Simulation summary

| Compound | Space group | Theory | Remark | E_mix (ref. In2Hf2O7 and In2Si2O7, both C2/m) [meV atom⁻¹] |
|---|---|---|---|---|
| In2HfSiO7 | Cm | HSE06 | doubtful: it includes the strain energy of another functional's geometry | 2.830 |